Computed values

[PBEsol] cubic titanium(IV) sulfide, Ti-site Hf (Hf_Ti), on 1 of 16 sublattice sites: substitution energy = -0.59 eV
[WC] hexagonal KLiS [P6₃/mmc], S-site Cl (Cl_S), on 1 of 8 sublattice sites (remark: doubtful: it includes the strain energy of another functional's geometry): substitution energy = 0.90 eV
[PET-MAD-S 1.6 (machine-learned potential)] CoGa5 [I4/mcm], Al substituting for Ga (2-fold site), 1 in 20: substitution energy = -0.26 eV
[rev-vdW-DF2] triclinic NbMo₃Se₇Te [P1], Mo-site W (W_Mo) (next to 5 Se and 1 Te), on 1 of 6 sublattice sites (remark: doubtful: it includes the strain energy of another functional's geometry): substitution energy = 0.28 eV
[PET-MAD-S 1.6 (machine-learned potential)] cubic platinum dinitride [Pa3̄], Pt-site Sb (Sb_Pt), on 1 of 16 sublattice sites: substitution energy = 0.94 eV
[MS1] tetragonal tetratantalum hafnium pentacarbide [I4/m], C-site S (S_C) (next to 2 Hf and 4 Ta), on 1 of 15 sublattice sites (remark: doubtful: it includes the strain energy of another functional's geometry): substitution energy = 1.32 eV
[r2SCAN] Sn4SeTe3 [P2/c], Sb substituting for Se, 1 in 4 (remark: doubtful: the cells may differ in a second way, such as a distortion that only some of them made, so their differences needn't come from the stated change): substitution energy = 0.62 eV
[PBEsol] hexagonal titanium [P6/mmm], Zn on a lattice site (Zn_Ti) (11-fold site), on 1 of 36 sublattice sites: substitution energy = 0.01 eV
[HSE06] Nb4Cr4CN3 [Amm2], S substituting for N (site 2 of 2), 1 in 6: substitution energy = 3.12 eV
[PBEsol] cubic TiCu₂Al [Fm3̄m], Cu-site Ta (Ta_Cu), on 1 of 16 sublattice sites: substitution energy = 1.55 eV
[PET-OMat-S (machine-learned potential)] trigonal Sn₃Sb₂Se₆ [P3̄1m], Sn-site Cu (Cu_Sn) (site 2 of 2), on 1 of 9 sublattice sites: substitution energy = 1.11 eV
[PBEsol] tetragonal YFeSi [P4/nmm], Y-site Zr (Zr_Y), on 1 of 8 sublattice sites: substitution energy = -0.07 eV
[PET-MAD-S 1.6 (machine-learned potential)] trigonal HfSnTe₄ [P3m1], Sn-site Pb (Pb_Sn), on 1 of 4 sublattice sites (remark: doubtful: it includes the strain energy of another functional's geometry): substitution energy = 0.37 eV
[r2SCAN] Cu2AlBS4 [I-4], Sn substituting for Al, 1 in 4: substitution energy = 3.45 eV
[PBEsol] orthorhombic potassium manganese trifluoride [Pnma], Mn-site Ni (Ni_Mn), on 1 of 8 sublattice sites (remark: not the ground state): substitution energy = 1.81 eV
[HSE06] orthorhombic zinc metagermanate [Pnma], Zn-site Ga (Ga_Zn), on 1 of 8 sublattice sites (remark: doubtful: it includes the strain energy of another functional's geometry): substitution energy = 1.45 eV